Simulation summary

| compound | symmetry | theory | onset of direct absorption at 1 per μm [eV] | calculated onset above band gap [eV] | onset of direct absorption at 10 per μm [eV] | direct absorption at 589 nm [per μm] | efficiency of an ideal solar cell 0.5 μm thick by direct absorption [%] |
|---|---|---|---|---|---|---|---|
| C24H28N4O4 | P-1 | r2SCAN+rVV10 shifted to the HSE06 gap | 3.76 | 0.02 | 3.76 | 0.00 | 0.4 |
| PtK4P2S8 | P-1 | r2SCAN+rVV10 shifted to the HSE06 gap | 3.39 | 0.18 | 4.06 | 0.00 | 1.4 |